Simulation summary

Zr4CN3 (space group Cmmm) was studied in PBEsol, where its resistivity ρ at 300 K equals 13.0 μΩ cm.
vanadium(II) selenide (VSe) (space group P-6m2) was studied in PBEsol, where its resistivity ρ at 300 K equals 18.5 μΩ cm.